{"formula": "orthorhombic Rb₃TaSeTe₃", "sg": "Cmc2₁", "case": "Cm ordered phase, 40% dissimilar pairs", "xc": "MGGAC", "computed band gap [eV]": 2.2}
{"formula": "A15 Nb₃Si", "sg": "Pm3̄n", "case": "biaxial ε∥ = -0.75%, (001) plane", "xc": "HSE06", "computed band gap [eV]": 0.0, "experiment": "unstrained Nb3Si (A15, Pm-3n): band gap 0 eV (a metal, no gap)"}
{"formula": "monoclinic WSnSe₄", "sg": "Cm", "xc": "HSE12+SOC", "computed band gap [eV]": 0.0}
{"formula": "orthorhombic WAs₂", "sg": "Cmc2₁", "case": "uniaxial [001] strain of -1.5%, laterally clamped", "xc": "r2SCAN", "computed band gap [eV]": 0.0}
{"formula": "hexagonal SiHI₃", "sg": "P6₃", "case": "under 2 GPa pressure", "xc": "HSE06+D3", "computed band gap [eV]": 4.1}
{"formula": "tetragonal LaCuF₄", "sg": "P4/mmm", "xc": "PBEsol+U+D3(BJ)", "computed band gap [eV]": 1.8}
{"formula": "CsCl-type RhMn", "xc": "r2SCAN", "computed band gap [eV]": 0.0}
{"formula": "trigonal CaZrSeO₆", "sg": "P312", "case": "biaxial ε∥ = +1.6%, (112̄0) plane", "xc": "HSE06", "computed band gap [eV]": 3.9}
{"formula": "monoclinic Ag₂GeO₃", "sg": "Cc", "xc": "r²SCAN0", "computed band gap [eV]": 2.8, "experiment": "Ag2GeO3 (phase not stated): band gap 1.8 eV"}
{"formula": "monoclinic HfTaNb₂S₈", "sg": "C2/m", "xc": "HSE06+D3(BJ)", "computed band gap [eV]": 0.0}
{"formula": "monoclinic RuNi₂Cu₃", "sg": "Pm", "case": "biaxial ε∥ = -1%, (010) plane", "xc": "HSE06", "computed band gap [eV]": 0.0}
{"formula": "TiCu2Al", "sg": "P63/mmc", "case": "+0.75% biaxial strain in the (0001) plane", "xc": "HSE06", "computed band gap [eV]": 0.0}
{"formula": "tetragonal Ta₄NbC₅", "sg": "I4/m", "xc": "r2SCAN", "computed band gap [eV]": 0.0}
{"formula": "Ta2TiO6", "sg": "C2/m", "case": "C2/m order with 67% unlike pairs", "xc": "HSE06", "computed band gap [eV]": 0.0}
{"formula": "NaNCO", "sg": "R3m", "case": "-2.4% biaxial strain in the (0001) plane", "xc": "GW (G0W0 from PBE)", "computed band gap [eV]": 7.7}
{"formula": "tetragonal YGe₂TaO₈", "sg": "I4̄m2", "case": "+3% strain applied along the [001] axis", "xc": "LAK", "computed band gap [eV]": 4.0}
{"formula": "orthorhombic TaGeW₂Si₂", "sg": "Amm2", "case": "under 10 GPa pressure", "xc": "HSE06", "computed band gap [eV]": 0.0}
{"formula": "tetragonal AgCd₂AlS₄", "sg": "I4̄2m", "xc": "HSE06", "computed band gap [eV]": 2.5}
{"formula": "triclinic C₁₈H₁₀Cl₂O₂Se₂", "sg": "P1̄", "case": "under 4 GPa pressure", "xc": "DD-RSH-CAM", "computed band gap [eV]": 2.2}
{"formula": "Ag9InSn2", "sg": "P-6m2", "case": "+1.5% biaxial strain in the (0001) plane", "xc": "PBEsol", "computed band gap [eV]": 0.0}
{"formula": "C16H24B2P2", "sg": "P-1", "case": "at 0.5 GPa", "xc": "PBEsol+D3(BJ)", "computed band gap [eV]": 4.0}
{"formula": "Yb3Ag2HgGe3", "sg": "Imm2", "xc": "HSE12s", "computed band gap [eV]": 0.0}
{"formula": "trigonal SnBi₄S₇", "sg": "P3̄m1", "xc": "HSE06", "computed band gap [eV]": 1.1}
{"formula": "rhombohedral MgCdZn₂S₄", "sg": "R3m", "case": "biaxial ε∥ = +0.75%, (0001) plane", "xc": "TASK", "computed band gap [eV]": 3.3}